With r2SCAN meta-GGA, we obtain for Ta on B's site in BN (F-43m) (neutral, 2 unpaired electrons) an off-centre shift of tantalum relative to the lattice site of 0.01 Å.